DFT results

According to HSE12, IrPt5 (C2/m) (pressurized to 4 GPa) has an average DOS within approximately ±0.2 eV of the Fermi level of 0.820 states/eV per atom. At the r²SCAN level, Ag3CuSe2 (Ibam) shows a ρ of 7.411 g/cm3, a mean nearest-neighbor separation of 2.488 Å, a lattice constant a of 4.735 Å, a cell length b of 12.92 Å, a cell parameter along the c axis of 7.988 Å and a minimum nearest-neighbour distance for Ag of 2.551 Å. When Ag1.5Cu0.5Se (alloy, fcc, Fm-3m) is measured, the density is 7.9 g/cm³ (573 K, X-ray diffraction). According to HSE, AgMnI4 (C2) (remark: not the ground state) has a magnetic moment per atom of 0.00 μB per atom. At the PBEsol+DMFT level, FeS (P-6m2) (at 6 GPa) (remark: not the ground state) shows a maximum PM-phase persistent d-shell moment of 1.387 μ_B, a largest instantaneous d-shell magnetic moment of 2.153 μ_B and a quasiparticle mass enhancement of 2.839. At the MACE-MPA-0 (machine-learned potential) level, Fe3Co2Al3 (R3m) (pressurized to 12 GPa) shows a cell volume per atom of 11.1 A^3/atom. At the HSE06@PBE level, Rb2AgLaCl6 (Fm-3m) (with the lattice vectors of Cs2AgLaCl6) shows a calculated energy band gap of 4.86 eV. According to HSE, In2Zn2O5 (P-3m1) has a calculated energy band gap of 2.41 eV. Experimentally, In2Zn2O5 (phase not stated) has a band gap of 2.9 eV (3.6e+20 carriers per cm³). At the HSE level, NiAl4 (I4/m) ((001) biaxial strain, ε = -1.2%) shows a calculated energy band gap of 0.00 eV. According to PET-OMAD-S (machine-learned potential), luzonite Cu3AsS4 has a lowest zone-centre optic mode frequency (negative when imaginary) of 71.92 cm⁻¹. According to r²SCAN, Rh3Pt2 (R-3m) has a cell volume per atom of 14.4 A^3/atom. At the HSE level, gamma-silicon nitride ((111) biaxial strain, ε = +1.5%) shows a lattice constant a of 7.777 Å, a ρ of 3.963 g/cm3, a mean nearest-neighbor separation of 1.812 Å, a shortest Si–X distance (X in the first shell) of 1.769 Å, a maximum distance from Si to its first-shell neighbors of 1.890 Å and an εzz (z normal to the (111) plane) of -0.325 %. As measured, Si3N4 (spinel-type high-pressure modification, Fd-3m) has a = 7.738 Å. As measured, unstrained Si3N4 (γ, spinel, Fd-3m) has a density of 4.03 g/cm³. According to r²SCAN, CuNb13O33 (C2/m) (+3% biaxial strain in the (100) plane) has an E_strain of 21.77 meV atom⁻¹ and a direction-averaged in-plane stress σip (positive for tension) of 7.783 GPa.